According to PBEsol, Cu2 Mo1 Ti3 [P4/mmm] has a lowest optical phonon frequency at Γ (imaginary shown as negative) of 98.06 cm⁻¹.